DFT results

When BaY4Si5O17 [P21/m, No. 11] is calculated with r²SCAN, the static ε_r is 10.